## free-standing (111) slab of polar orthorhombic (Pca21) ZrO₂ with 5 cation layers, polar c direction, ε∥ = -3% (biaxial), each 43 Å² cell carrying 1 extra OH⁻ on its positive surface and 1 extra H⁺ on its negative surface
PBEsol on r2SCAN+rVV10 geometries results
remark: not checked against measurements; sensitive to the arrangement of H
vacuum level step across the film (positive-polarization side minus negative-polarization side): -0.07 eV

## free-standing (101) slab of polar orthorhombic (Pca21) Hf₀.₅Zr₀.₅O₂ with 8 cation layers, polar axis along c, alternating Hf and Zr planes, 3 H₂O adsorbed per 37 Å² surface cell on each side
PBEsol on r2SCAN+rVV10 geometries results
remark: not checked against measurements; it may have no barrier to the lower form; sensitive to the arrangement of H; only metastable
vacuum level step across the film (positive-polarization side minus negative-polarization side): -2.63 eV